DFT results

Within PBE+D3(BJ), trigonal tellurium (under uniaxial strain of -1% in the [1-100] direction) (remark: doubtful) is found to have an average nearest-neighbor distance of 2.915 Å, a d_min(Te–first shell) of 2.915 Å and a longest Te–neighbour distance in the first coordination sphere of 2.918 Å.
Within DFT (PBEsol), GeO6Te2 in P21/c, No. 14 (+3% uniaxial deformation along [001], cell otherwise fixed) is found to have an average nearest-neighbor distance of 1.902 Å, a d_min(Ge–first shell) of 1.897 Å and a longest Ge–neighbour distance in the first coordination sphere of 1.914 Å.
Within DFT (PBEsol), BaCaNb2O6 in P4/mmm, No. 123 ((001) biaxial strain, ε_∥ = -4.5%, ε_⊥ = 0) is found to have an average nearest-neighbor distance of 2.100 Å, a d_min(Ca–first shell) of 2.720 Å and a longest Ca–neighbour distance in the first coordination sphere of 2.722 Å.
Within DFT (PBEsol), La2O6RuSc in I4/m, No. 87 (in the unit cell of La2RuAlO6) is found to have an average nearest-neighbor distance of 2.046 Å and an average nearest-neighbor distance at the 6-coordinate Sc site of 1.982 Å.
Within DFT-LDA, lanthanum monoselenide (LaSe) in Fm-3m, No. 225 (in the unit cell of LaS) is found to have an average nearest-neighbor distance of 2.885 Å and an average nearest-neighbor distance at the 6-coordinate Se site of 2.885 Å.
Within r2SCAN meta-GGA, platinum monoboride (PtB) in Pnma, No. 62 (in the unit cell of CoB) is found to have an average nearest-neighbor distance of 1.913 Å and an average nearest-neighbor distance at the 7-coordinate Pt site of 2.106 Å.
Hf2O8ScTa in I-4, No. 82 ((001) biaxial strain, ε_∥ = +3%, ε_⊥ = 0) was studied in DFT (PBEsol), where its average nearest-neighbor distance equals 2.022 Å, its d_min(Sc–first shell) equals 2.136 Å and its longest Sc–neighbour distance in the first coordination sphere equals 2.136 Å.
Within DFT (PBE), Ba2O6SnTi in P4/mmm, No. 123 (+2.4% uniaxial deformation along [001], cell otherwise fixed) is found to have an average nearest-neighbor distance of 2.208 Å, a d_min(O–first shell) of 2.012 Å and a longest O–neighbour distance in the first coordination sphere of 2.177 Å.
Within DFT (PBE), TiB in Pnma (+4.5% shear strain between [100] and [001]) is found to have an average nearest-neighbor distance of 2.075 Å, a d_min(B–first shell) of 1.808 Å and a longest B–neighbour distance in the first coordination sphere of 1.813 Å.
matlockite-type BaClF in P4/nmm, No. 129 (in the unit cell of BaFBr) was studied in DFT (PBEsol), where its average nearest-neighbor distance equals 2.889 Å and its average nearest-neighbor distance at the 9-coordinate Cl site equals 3.368 Å.
Within DFT (PBEsol), WMoN2 in Pmm2 (+3% shear strain between [001] and [100]) is found to have an average nearest-neighbor distance of 2.155 Å, a d_min(W–first shell) of 2.145 Å and a longest W–neighbour distance in the first coordination sphere of 2.191 Å.
ZnSnO2 in P4mm (on the lattice of CdSnO2) was studied in PBE+D3(BJ), where its average nearest-neighbor distance equals 2.097 Å and its average nearest-neighbor distance at the 4-coordinate Zn site equals 2.041 Å.